the gas-phase dissociative ionization e⁻ + SiMe2(OSiH3) → SiMe2 + SiH3O⁺ (rearranged) + 2 e⁻ by PBE0-D3(BJ)//ωB97X-D3(BJ) (remark: not checked against measurements) → thermochemical threshold E_th(0 K) 10.85 eV
electron-induced dipolar dissociation of gaseous SiCl3I into I⁻ and SiCl3⁺ by CCSD(T)//ωB97X-D3(BJ) (remark: not checked against measurements) → thermochemical threshold E_th(0 K) 7.95 eV
PtF3⁺ + F + 2e⁻ channel in electron ionization of gaseous PtF4 by ωB97M-V//ωB97X-D3(BJ) (remark: not checked against measurements; a ground state's spin is unsure) → thermochemical threshold E_th(0 K) 14.63 eV
ionizing electron–WCl3(OH) collision in the gas phase that yields the WCl3 cation, a neutral OH fragment and 2 free electrons by CCSD(T)//ωB97X-D3(BJ) (remark: not checked against measurements; a ground state's spin is unsure) → thermochemical threshold E_th(0 K) 12.37 eV